The O atom (of those within 4 Å) whose 1s level changes most at interstitial H (charge -1) in amorphous InGaZnO4 of low density (5.53 g/cm³) was studied in HSE06 ΔSCF on r²SCAN geometries (remark: not checked against measurements; a learned potential made the glass; without the cell's charged background, about 0.2 eV higher per unit of positive charge; some sites include a lasting rearrangement of the glass; most sites probably have a lower form), where its average O 1s binding energy shift of 31 sites with respect to the O average in the defect-free film equals -0.43 eV, its O 1s BE shift vs. the defect-free film's O mean (lowest of 31 sites) equals -1.09 eV, its O 1s binding energy minus its mean over O atoms in the defect-free film, highest of 31 sites equals 0.16 eV, its mean core-level binding-energy shift ΔE_B of O 1s (3 sites bonded to 1 Ga and 2 Zn, zero at the O average of the defect-free film) equals -0.43 eV, its mean core-level binding-energy shift ΔE_B of O 1s (4 sites bonded to 2 In and 1 Ga, zero at the O average of the defect-free film) equals -0.50 eV and its avg. ΔBE(O 1s) (4 sites bonded to 2 In + 1 Ga + 1 Zn, vs. mean O BE of the defect-free film) equals -0.07 eV.
An O atom (bonded to 3 Al at 1.78 to 1.88 Å; 5.8 Å into the amorphous Al2O3 from the interface) in a stack of amorphous Al2O3 on ZnO(11-20) was studied in r²SCAN ΔSCF on HSE06 geometries (remark: atoms' shifts narrowly missed their lab check; one small model of the interface; includes this model's interface dipole), where its O 1s chemical shift from the average binding energy in the bulk-like region of the ZnO equals 0.52 eV.
Within PBEsol ΔSCF on r²SCAN+rVV10 geometries, an O atom (in C4H10O3P; bonded to P, and to Si of the surface) of reacted BuPO3H2 (split into C4H10O3P (on Si) and H (on O)) on dried a-SiO₂ slab with a free OH coverage of 1.4 nm⁻² and strained Si exposed at the surface (at a coverage of 0.69/nm²) (remark: not checked against measurements; one small patch, and a learned potential made the glass; the surface is metastable, as it has a lower form; other products may be lower) is found to have a core-level O 1s binding-energy shift (relative to O bonded to P in gaseous BuPO3H2) of 2.02 eV.